Computed values

alpha-alumina (R-3c), O-site As, net spin 0 μB at charge +5 and 1 μB at charge +4 by r2SCAN (remark: it has rearranged away from the named sites; an unsure charge correction; such values missed their lab check) -> relaxation energy in charge state +5, from the equilibrium geometry of charge state +4 1.19 eV, HR factor, q = +5, starting at the q = +4 geometry 20, effective vibrational quantum ħΩ at charge +5 along the generalized coordinate Q between charge states +5 and +4 50 meV, relaxation energy in charge state +4, from the equilibrium geometry of charge state +5 1.24 eV, HR factor, q = +4, starting at the q = +5 geometry 20, effective vibrational quantum ħΩ at charge +4 along the generalized coordinate Q between charge states +5 and +4 52 meV